Computed values

Substitutional Ga on the N site in TaN (P-62m) was studied in DFT-r2SCAN, where its Ga Bader charge equals -0.92 e, its local magnetic moment on Ga equals 0 μB, its trace of the relaxation volume tensor equals 14.2 Å³, its minimum Ga-Ta distance equals 2.29 Å and its minimum Ga-N distance equals 2.85 Å.

Within DFT-r2SCAN, AlP (F-43m) at 6.25% Te occupancy of the P site (1.5×10²¹ Te atoms per cm³) (neutral dopants arranged periodically, cell fixed to the undoped r2SCAN cell) (remark: not checked against measurements) is found to have an average linear lattice strain if the cell were allowed to relax of 0.596 %, a (Δa/a)/N_dopant of 3.92 Å³ and a theoretical lattice-strain contribution to the doping-induced band gap change of 0.032 eV.